Formula; Space group; System; Functional; Result
ordered Sn0.5Ge0.2Si0.3; R3m; -; PET-OMAD-S (machine-learned potential); volume 27 Å³ per atom
PbMgSe2; P-3m1; -; hybrid DFT (HSE06); calculated band gap 1.1 eV
IrNiGeSi; Pmc21; -; DFT (r2SCAN); density of states within about 0.2 eV of the Fermi level 0.317 states/eV per atom
Ti2VSi2Ge; Cmmm; -; DFT (r2SCAN); density of states within about 0.2 eV of the Fermi level 0.559 states/eV per atom
Fe2Pd3Cu; P4/mmm; on the lattice of Fe2Pd3Au; DFT-PBEsol; lowest optical phonon at the zone centre (negative if imaginary) 70.71 cm⁻¹
Y2GaSi; Pm; -; HSE12s; volume 23 Å³ per atom
GaNbO4 (gallium niobate); C2/m; -; PET-MAD-S 1.6 (machine-learned potential); "mean lattice thermal conductivity at 300 K 7.776 W/(m K); mean lattice thermal conductivity at 300 K with a single isotope of each element 7.788 W/(m K)"
Fr3Cs3H2Cl4; C2/m; -; DFT-PBEsol; elastic Debye temperature 118.1 K
Al2AsBi; I-42d; -; hybrid DFT (HSE06); volume 27 Å³ per atom
BaGeAs2O8; C2/m; -1% equibiaxial strain in (001); rMS-RPBEl; volume 15 Å³ per atom
Zn5HgMg2Te8; P3m1; -; DFT (r2SCAN); formation energy -0.6 eV per atom
CdLi2GeS2Se2; C2; -; DFT-PBEsol; elastic Debye temperature 238.3 K